Simulation summary

Task: estimate the DFT-PBEsol result for orthorhombic Fe4GaV2W (space group Pmmm, orthorhombic) (remark: doubtful: the cell and its end members may not have kept one structure).
Answer: mixing enthalpy with respect to Pmmm V3Fe4Ga and Pmmm W3Fe4Ga 8.407 meV/atom